rev-vdW-DF2 run on the reaction CH2CC* + O* → CHCC* + OH* on Ru(0001) finished: C–H distance in the transition state, breaking bond = 1.45 Å, hydrogen-oxygen distance in the activated complex (bond being formed) = 1.20 Å, magnitude of the TS imaginary frequency with the slab atoms held fixed = 1479 1/cm, net QTAIM charge on the adsorbate in the transition state = -1.41 e, ZPE(TS) − ZPE(reactant state) = -0.17 eV